First-principles data

With r²SCAN+rVV10, we obtain for Ge2Sb2Te5(0001) covered by hexagonal La(0001) (remark: this method failed a lab check: work of separation) an interface separation energy of 2.02 J/m².

With r²SCAN+rVV10, we obtain for bilayer Ca2CuO2Br2 a separation work of 0.28 J/m², a shear stiffness of 26.6 GPa/nm and a van der Waals gap (nucleus to nucleus) of 2.724 Å.